DFT results

Q: What does r2SCAN+rVV10 give for Mn4 cluster on defective freestanding 1L-MoS₂, with 1 of every 16 top-face S atoms missing (lowest-energy structure found, unreacted with the surface) (remark: this method missed its lab check; each separated part has a vacancy of its own; rests on an intact structure that is metastable against reacting with the surface; its magnetic state differs between methods; the flat form isn't level)?
A: The energy to remove one atom from the cluster as an isolated adatom is -1.32 eV.